Computed values

Crystal & Case & Theory & Remark & Isotropic component of the ¹⁷O hyperfine tensor [MHz] & Smallest-magnitude principal value of the ¹⁷O hyperfine tensor [MHz] & Intermediate-magnitude principal component of the oxygen-17 hyperfine interaction [MHz] & Principal ¹⁷O hyperfine coupling constant of largest magnitude [MHz] \\
\hline
a-InGaZnO$_4$ obtained at a quenching rate of 270 K ps⁻¹ & O atom (neighbours Zn at 1.88 Å (which has 3 O), In at 2.04 Å (3 O), In at 2.08 Å (5 O); 2.81 Å from the defect) at an O vacancy holding one H (charge 0; as H on metal; the missing O was bonded to 1 In, 1 Ga and 2 Zn; nearest metals Ga at 1.9 Å, Zn at 2.4 Å, Zn at 2.5 Å, In at 2.9 Å and Ga at 3.4 Å) & LAK on r2SCAN geometries & not checked against measurements; a learned potential made the glass; this form is never the stable one in HSE06 & -31.8 & -22.1 & -22.6 & -50.8 \\